Calculated properties

## Cs4KF5 in I4
DFT (r2SCAN) results
average electron effective mass: 0.44 m_0

## SnTi3S8 in C2/m
GFN1-xTB (tight binding) results
remark: doubtful: it relaxed to a cell whose proportions differ from the given one's by over 8%
theoretical band gap: 0.0 eV